DFT results

Pb4 S6 Se1 Te1 [R3m, #160] by PET-OMat-S (machine-learned potential) => elastic constant C44 2.96 GPa, Poisson's ratio (Hill average) 0.386, longitudinal speed of sound in a polycrystal 1.785 km/s, transverse speed of sound in a polycrystal 0.769 km/s, elastic Debye temperature 81.73 K
Al1 Mg1 Sc1 Y1 [F-43m, #216] by GGA-PBEsol => elastic constant C44 68.02 GPa, Poisson's ratio (Hill average) 0.237, longitudinal speed of sound in a polycrystal 5.772 km/s, transverse speed of sound in a polycrystal 3.390 km/s, elastic Debye temperature 398.1 K
TiAuIn [F-43m] by GGA-PBEsol => elastic constant C44 56.90 GPa, Poisson's ratio (Hill average) 0.328, longitudinal speed of sound in a polycrystal 4.299 km/s, transverse speed of sound in a polycrystal 2.174 km/s, elastic Debye temperature 266.1 K
TlInRuH6 [P312] by MACE-MPA-0 (machine-learned potential) => elastic constant C44 11.04 GPa, Poisson's ratio (Hill average) 0.328, longitudinal speed of sound in a polycrystal 3.407 km/s, transverse speed of sound in a polycrystal 1.723 km/s, elastic Debye temperature 245.2 K
Au1 Ni2 Sn1 [Fm-3m, #225] by HSE => elastic constant C44 67.75 GPa, Poisson's ratio (Hill average) 0.407
ordered Sn₀.₁Si₀.₉ [I-4, #82] by PET-OMAD-S (machine-learned potential) => elastic constant C44 55.07 GPa, Poisson's ratio (Hill average) 0.269, Vickers hardness (empirical estimate) 6.660 GPa, longitudinal speed of sound in a polycrystal 6.926 km/s, transverse speed of sound in a polycrystal 3.891 km/s, elastic Debye temperature 465.9 K
Ca6 Cd3 In2 Mg1 [I4mm, #107] by SevenNet-0 (machine-learned potential) => elastic constant C44 14.33 GPa, Poisson's ratio (Hill average) 0.334, longitudinal speed of sound in a polycrystal 3.382 km/s, transverse speed of sound in a polycrystal 1.687 km/s, elastic Debye temperature 183.3 K
In4 Sc3 Y1 [I4/mmm, #139] by SevenNet-l3i5 (machine-learned potential) => elastic constant C44 26.85 GPa, Poisson's ratio (Hill average) 0.341, longitudinal speed of sound in a polycrystal 4.002 km/s, transverse speed of sound in a polycrystal 1.967 km/s, elastic Debye temperature 229.0 K
As1 Cu1 N2 [I-42d, #122] by GAM => elastic constant C44 93.79 GPa, Poisson's ratio (Hill average) 0.282, longitudinal speed of sound in a polycrystal 6.150 km/s, transverse speed of sound in a polycrystal 3.387 km/s, elastic Debye temperature 493.3 K
Ni1 P1 Rh1 [F-43m, #216] by GGA-PBEsol => elastic constant C44 65.05 GPa, Poisson's ratio (Hill average) 0.366, longitudinal speed of sound in a polycrystal 6.192 km/s, transverse speed of sound in a polycrystal 2.846 km/s, elastic Debye temperature 408.9 K
Nb4CuGa [I422] by MACE-MPA-0 (machine-learned potential) => elastic constant C44 58.44 GPa, Poisson's ratio (Hill average) 0.354, longitudinal speed of sound in a polycrystal 5.240 km/s, transverse speed of sound in a polycrystal 2.488 km/s, elastic Debye temperature 325.2 K
Mn3 Pb1 [P6₃/mmc, #194] by r²SCAN (remark: doubtful) => elastic constant C44 50.16 GPa, Poisson's ratio (Hill average) 0.231, longitudinal speed of sound in a polycrystal 3.666 km/s, transverse speed of sound in a polycrystal 2.168 km/s, elastic Debye temperature 271.9 K
As1 Pt1 Y1 [P-6m2, #187] by MACE-MPA-0 (machine-learned potential) => elastic constant C44 41.16 GPa, Poisson's ratio (Hill average) 0.328, longitudinal speed of sound in a polycrystal 4.285 km/s, transverse speed of sound in a polycrystal 2.168 km/s, elastic Debye temperature 264.1 K
Hf2 N1 Zn1 [R-3m, #166] by PET-MAD-S 1.6 (machine-learned potential) => elastic constant C44 94.20 GPa, Poisson's ratio (Hill average) 0.211, longitudinal speed of sound in a polycrystal 4.696 km/s, transverse speed of sound in a polycrystal 2.841 km/s, elastic Debye temperature 375.6 K
Br5 Ga1 Rb4 [I4, #79] by PET-OMat-S (machine-learned potential) => elastic constant C44 3.50 GPa, Poisson's ratio (Hill average) 0.283, longitudinal speed of sound in a polycrystal 2.426 km/s, transverse speed of sound in a polycrystal 1.334 km/s, elastic Debye temperature 128.0 K
MgHg3SeTe3 [R3m] by PET-OMat-S (machine-learned potential) => elastic constant C44 11.30 GPa, Poisson's ratio (Hill average) 0.332, longitudinal speed of sound in a polycrystal 2.835 km/s, transverse speed of sound in a polycrystal 1.422 km/s, elastic Debye temperature 145.5 K
Br2 Cs2 K2 O1 [I4/mmm, #139] by SevenNet-l3i5 (machine-learned potential) => elastic constant C44 0.62 GPa, Poisson's ratio (Hill average) 0.360
Al1 La1 Pd2 [R-3m, #166] by PET-OMAD-S (machine-learned potential) => elastic constant C44 13.93 GPa, Poisson's ratio (Hill average) 0.381, longitudinal speed of sound in a polycrystal 3.729 km/s, transverse speed of sound in a polycrystal 1.634 km/s, elastic Debye temperature 201.2 K
Ga6 Hf1 Y1 [P4/mmm, #123] by PET-OMat-S (machine-learned potential) => elastic constant C44 30.62 GPa, Poisson's ratio (Hill average) 0.295, longitudinal speed of sound in a polycrystal 3.853 km/s, transverse speed of sound in a polycrystal 2.079 km/s, elastic Debye temperature 260.7 K
Nb2 Pd1 Ti3 [P4/mmm, #123] by PET-MAD-S 1.6 (machine-learned potential) => elastic constant C44 47.26 GPa, Poisson's ratio (Hill average) 0.380, longitudinal speed of sound in a polycrystal 4.857 km/s, transverse speed of sound in a polycrystal 2.134 km/s, elastic Debye temperature 280.2 K
Ga3 In2 P4 Sb1 [R3m, #160] by PET-MAD-S 1.6 (machine-learned potential) => elastic constant C44 32.34 GPa, Poisson's ratio (Hill average) 0.271, Vickers hardness (empirical estimate) 5.309 GPa, longitudinal speed of sound in a polycrystal 4.869 km/s, transverse speed of sound in a polycrystal 2.730 km/s, elastic Debye temperature 313.2 K
Al3 Ga2 In1 P6 [P-4m2, #115] by PET-OMAD-S (machine-learned potential) => elastic constant C44 51.24 GPa, Poisson's ratio (Hill average) 0.281, Vickers hardness (empirical estimate) 6.026 GPa, longitudinal speed of sound in a polycrystal 6.196 km/s, transverse speed of sound in a polycrystal 3.418 km/s, elastic Debye temperature 410.3 K
Ag1 Al2 Li1 Te4 [I-4, #82] by PET-MAD-S 1.6 (machine-learned potential) => elastic constant C44 22.50 GPa, Poisson's ratio (Hill average) 0.306, longitudinal speed of sound in a polycrystal 3.533 km/s, transverse speed of sound in a polycrystal 1.866 km/s, elastic Debye temperature 199.3 K
CsCl-type CoGa, at 9 GPa by r²SCAN => elastic constant C44 147.9 GPa, Poisson's ratio (Hill average) 0.324, longitudinal speed of sound in a polycrystal 6.204 km/s, transverse speed of sound in a polycrystal 3.166 km/s, elastic Debye temperature 474.4 K
ordered InP₀.₅Sb₀.₅ [I-42d, #122] by BEEF-vdW => elastic constant C44 30.43 GPa, Poisson's ratio (Hill average) 0.275, Vickers hardness (empirical estimate) 3.509 GPa, longitudinal speed of sound in a polycrystal 3.860 km/s, transverse speed of sound in a polycrystal 2.152 km/s, elastic Debye temperature 225.6 K
Al2 Se1 Te4 [I4/m, #87] by PET-OMAD-S (machine-learned potential) => elastic constant C44 22.41 GPa, highest zone-centre vibration of the computed cell 327.2 cm⁻¹, energy of mixing from Al2Se5 and Al2Te5 in the I4/m structure 78.33 meV/atom, Poisson's ratio (Hill average) 0.157, longitudinal speed of sound in a polycrystal 3.180 km/s, transverse speed of sound in a polycrystal 2.029 km/s
RbMgInCl6 [P312] by PET-OMAD-S (machine-learned potential) => elastic constant C44 6.23 GPa, Poisson's ratio (Hill average) 0.317, longitudinal speed of sound in a polycrystal 3.001 km/s, transverse speed of sound in a polycrystal 1.554 km/s, elastic Debye temperature 167.0 K
Ag1 Cd1 Cu1 S4 Si1 [I-4, #82] by MACE-MPA-0 (machine-learned potential) => elastic constant C44 25.32 GPa, Poisson's ratio (Hill average) 0.353, longitudinal speed of sound in a polycrystal 4.489 km/s, transverse speed of sound in a polycrystal 2.140 km/s, elastic Debye temperature 259.1 K
N2 Ta3 [R-3c, #167] by MACE-MPA-0 (machine-learned potential) => elastic constant C44 105.2 GPa, Poisson's ratio (Hill average) 0.338, longitudinal speed of sound in a polycrystal 5.396 km/s, transverse speed of sound in a polycrystal 2.668 km/s, elastic Debye temperature 386.8 K
As1 Bi1 Sc2 [R-3m, #166] by PET-OMAD-S (machine-learned potential) => elastic constant C44 58.00 GPa, Poisson's ratio (Hill average) 0.278, longitudinal speed of sound in a polycrystal 4.283 km/s, transverse speed of sound in a polycrystal 2.377 km/s, elastic Debye temperature 277.9 K
KGaPo2 [I4/mcm] by GGA-PBEsol => elastic constant C44 10.15 GPa, Poisson's ratio (Hill average) 0.258, longitudinal speed of sound in a polycrystal 2.278 km/s, transverse speed of sound in a polycrystal 1.302 km/s, elastic Debye temperature 134.0 K
Be2 Hg1 S4 Zn1 [P3m1, #156] by PET-OMat-S+D3(BJ) (machine-learned potential) => elastic constant C44 24.88 GPa, Poisson's ratio (Hill average) 0.313, longitudinal speed of sound in a polycrystal 5.027 km/s, transverse speed of sound in a polycrystal 2.622 km/s, elastic Debye temperature 333.8 K